Computed values

Within r2SCAN meta-GGA, trigonal As₃B₃GaSb (P3m1) is found to have a lowest q = 0 optical phonon frequency ν_opt (minus sign if imaginary) of 65.67 cm⁻¹.
rhombohedral S₂Ta (R3̄m) was studied in DFT-LDA, where its lowest q = 0 optical phonon frequency ν_opt (minus sign if imaginary) equals 229.3 cm⁻¹.
Within rVV10, trigonal BeS (P3̄m1) (ε_biax = -3% in the (0001) plane) is found to have a lowest q = 0 optical phonon frequency ν_opt (minus sign if imaginary) of 163.3 cm⁻¹.
orthorhombic BaMg₃O₄ (Cmmm) was studied in GGA-PBEsol, where its lowest q = 0 optical phonon frequency ν_opt (minus sign if imaginary) equals -118.4 cm⁻¹, its relative permittivity εr (electronic contribution, averaged over directions) equals 4.006 and its directionally averaged long-wavelength refractive index equals 2.002.
tetragonal AsOSe (I4/mmm) was studied in r2SCAN meta-GGA, where its lowest q = 0 optical phonon frequency ν_opt (minus sign if imaginary) equals -265.8 cm⁻¹.
InAl2PAs2 (Imm2) was studied in GGA-PBEsol, where its lowest q = 0 optical phonon frequency ν_opt (minus sign if imaginary) equals 74.88 cm⁻¹, its lattice thermal conductivity at 300 K, averaged over x, y and z equals 22.64 W m⁻¹ K⁻¹ and its average κL at 300 K (isotopically pure) equals 22.69 W m⁻¹ K⁻¹.
cubic AuBa₂Cu (Fm3̄m) was studied in AM05, where its lowest q = 0 optical phonon frequency ν_opt (minus sign if imaginary) equals 51.64 cm⁻¹.
Within CHGNet 0.3.0 (machine-learned potential), C40 VSi2 (P6222) (+2.4% uniaxial strain along [11-20]) is found to have a lowest q = 0 optical phonon frequency ν_opt (minus sign if imaginary) of 19.22 cm⁻¹.